DFT results

tetragonal Sn4GeTe5 in #79, conduction electrons | r2SCAN + spin-orbit coupling (remark: The undoped crystal's own electrons and holes change the coefficient by 10 μV/K or more up to 10¹⁹ per cm³ at 600 K and up to 10²⁰ at 900 K, and the second set's often at heavier doping and lower temperature too. Those values, of which some even have their sign reversed, hang on the gap, and on giving electrons and holes the same relaxation time. r2SCAN usually makes a gap too narrow. HSE06 gives these bands a gap of 0.35 eV) | Seebeck coefficient at 900 K (doping 1e+18 per cm³) 49 μV/K | Seebeck coefficient at 900 K (doping 1e+19 per cm³) -42 μV/K | Seebeck coefficient at 900 K (doping 1e+20 per cm³) -248 μV/K | Seebeck coefficient at 900 K (doping 1e+21 per cm³) -148 μV/K
orthorhombic CdBeS2 in #26, p-type carriers | r2SCAN + spin-orbit coupling | Seebeck coefficient at 900 K (doping 1e+18 per cm³) 670 μV/K | Seebeck coefficient at 900 K (doping 1e+19 per cm³) 472 μV/K | Seebeck coefficient at 900 K (doping 1e+20 per cm³) 280 μV/K | Seebeck coefficient at 900 K (doping 1e+21 per cm³) 130 μV/K
tetragonal InSn2Br5 in #140, conduction electrons | r2SCAN + spin-orbit coupling | Seebeck coefficient at 900 K (doping 1e+18 per cm³) -623 μV/K | Seebeck coefficient at 900 K (doping 1e+19 per cm³) -426 μV/K | Seebeck coefficient at 900 K (doping 1e+20 per cm³) -234 μV/K | Seebeck coefficient at 900 K (doping 1e+21 per cm³) -98 μV/K
monoclinic C5H4Cl2Cu3N3 in #11, p-type carriers | r2SCAN + spin-orbit coupling (remark: The undoped crystal's own electrons and holes change the coefficient by 10 μV/K or more up to 10¹⁸ per cm³ at 600 K and up to 10²⁰ at 900 K, and the second set's often at heavier doping and lower temperature too. Those values, of which some even have their sign reversed, hang on the gap, and on giving electrons and holes the same relaxation time. r2SCAN usually makes a gap too narrow. HSE06 gives these bands a gap of 2.11 eV; The holes are so heavy that they may hop rather than move in bands, which the calculation assumes) | Seebeck coefficient at 900 K (doping 1e+18 per cm³) -430 μV/K | Seebeck coefficient at 900 K (doping 1e+19 per cm³) -191 μV/K | Seebeck coefficient at 900 K (doping 1e+20 per cm³) 380 μV/K | Seebeck coefficient at 900 K (doping 1e+21 per cm³) 211 μV/K
rhombohedral barium zirconate in #167, p-type carriers | r2SCAN + spin-orbit coupling | Seebeck coefficient at 900 K (doping 1e+18 per cm³) 853 μV/K | Seebeck coefficient at 900 K (doping 1e+19 per cm³) 655 μV/K | Seebeck coefficient at 900 K (doping 1e+20 per cm³) 456 μV/K | Seebeck coefficient at 900 K (doping 1e+21 per cm³) 258 μV/K
tetragonal Rh2WO6 in #136, conduction electrons | r2SCAN + spin-orbit coupling (remark: The undoped crystal's own electrons and holes change the coefficient by 10 μV/K or more up to 10¹⁹ per cm³ at 300 K, up to 10²⁰ at 600 K and up to 10²⁰ at 900 K, and the second set's often at heavier doping and lower temperature too. Those values hang on the gap, and on giving electrons and holes the same relaxation time. r2SCAN usually makes a gap too narrow. HSE06 gives these bands a gap of 1.21 eV) | Seebeck coefficient at 900 K (doping 1e+18 per cm³) -70 μV/K | Seebeck coefficient at 900 K (doping 1e+19 per cm³) -72 μV/K | Seebeck coefficient at 900 K (doping 1e+20 per cm³) -88 μV/K | Seebeck coefficient at 900 K (doping 1e+21 per cm³) -128 μV/K
orthorhombic Ag5BiSe4 in #71, p-type carriers | HSE06 + spin-orbit coupling | Seebeck coefficient at 900 K (doping 1e+18 per cm³) 37 μV/K | Seebeck coefficient at 900 K (doping 1e+19 per cm³) 154 μV/K | Seebeck coefficient at 900 K (doping 1e+20 per cm³) 258 μV/K | Seebeck coefficient at 900 K (doping 1e+21 per cm³) 80 μV/K
cuspidine-type La4Ga2O9, conduction electrons | r2SCAN + spin-orbit coupling | Seebeck coefficient at 900 K (doping 1e+18 per cm³) -561 μV/K | Seebeck coefficient at 900 K (doping 1e+19 per cm³) -364 μV/K | Seebeck coefficient at 900 K (doping 1e+20 per cm³) -178 μV/K | Seebeck coefficient at 900 K (doping 1e+21 per cm³) -25 μV/K
KSn2Cl5 in I4/mcm, holes | r2SCAN + spin-orbit coupling | Seebeck coefficient at 900 K (doping 1e+18 per cm³) 753 μV/K | Seebeck coefficient at 900 K (doping 1e+19 per cm³) 555 μV/K | Seebeck coefficient at 900 K (doping 1e+20 per cm³) 356 μV/K | Seebeck coefficient at 900 K (doping 1e+21 per cm³) 159 μV/K
rhombohedral Bi6MoO12 in #148, conduction electrons | HSE06 + spin-orbit coupling | Seebeck coefficient at 900 K (doping 1e+18 per cm³) -739 μV/K | Seebeck coefficient at 900 K (doping 1e+19 per cm³) -541 μV/K | Seebeck coefficient at 900 K (doping 1e+20 per cm³) -346 μV/K | Seebeck coefficient at 900 K (doping 1e+21 per cm³) -164 μV/K
RhSbO4 in I41md, electrons | HSE06 + spin-orbit coupling | Seebeck coefficient at 900 K (doping 1e+18 per cm³) -532 μV/K | Seebeck coefficient at 900 K (doping 1e+19 per cm³) -335 μV/K | Seebeck coefficient at 900 K (doping 1e+20 per cm³) -155 μV/K
trigonal HfZr2Se6 in #164, conduction electrons | r2SCAN + spin-orbit coupling (remark: The undoped crystal's own electrons and holes change the coefficient by 10 μV/K or more up to 10¹⁹ per cm³ at 600 K and up to 10¹⁹ at 900 K, and the second set's often at heavier doping and lower temperature too. Those values hang on the gap, and on giving electrons and holes the same relaxation time. r2SCAN usually makes a gap too narrow. HSE06 gives these bands a gap of 0.82 eV) | Seebeck coefficient at 900 K (doping 1e+18 per cm³) -21 μV/K | Seebeck coefficient at 900 K (doping 1e+19 per cm³) -211 μV/K | Seebeck coefficient at 900 K (doping 1e+20 per cm³) -319 μV/K | Seebeck coefficient at 900 K (doping 1e+21 per cm³) -150 μV/K
rhombohedral potassium lutetium sulfide in #166, p-type carriers | HSE06 + spin-orbit coupling | Seebeck coefficient at 900 K (doping 1e+18 per cm³) 681 μV/K | Seebeck coefficient at 900 K (doping 1e+19 per cm³) 483 μV/K | Seebeck coefficient at 900 K (doping 1e+20 per cm³) 291 μV/K | Seebeck coefficient at 900 K (doping 1e+21 per cm³) 129 μV/K
orthorhombic Cs7Au5O2 in #71, conduction electrons | HSE06 + spin-orbit coupling | Seebeck coefficient at 900 K (doping 1e+18 per cm³) -617 μV/K | Seebeck coefficient at 900 K (doping 1e+19 per cm³) -420 μV/K | Seebeck coefficient at 900 K (doping 1e+20 per cm³) -230 μV/K | Seebeck coefficient at 900 K (doping 1e+21 per cm³) -77 μV/K
rhombohedral ScRhF6 in #148, conduction electrons | HSE06 + spin-orbit coupling | Seebeck coefficient at 900 K (doping 1e+18 per cm³) -833 μV/K | Seebeck coefficient at 900 K (doping 1e+19 per cm³) -635 μV/K | Seebeck coefficient at 900 K (doping 1e+20 per cm³) -436 μV/K | Seebeck coefficient at 900 K (doping 1e+21 per cm³) -237 μV/K
PtO in P42/mmc, holes | r2SCAN + spin-orbit coupling (remark: The undoped crystal's own electrons and holes change the coefficient by 10 μV/K or more up to 10²⁰ per cm³ at 300 K, up to 10²¹ at 600 K and up to 10²¹ at 900 K, and the second set's often at heavier doping and lower temperature too. Those values hang on the overlap, and on giving electrons and holes the same relaxation time. r2SCAN can close a real gap) | Seebeck coefficient at 900 K (doping 1e+18 per cm³) 54 μV/K | Seebeck coefficient at 900 K (doping 1e+19 per cm³) 55 μV/K | Seebeck coefficient at 900 K (doping 1e+20 per cm³) 69 μV/K | Seebeck coefficient at 900 K (doping 1e+21 per cm³) 135 μV/K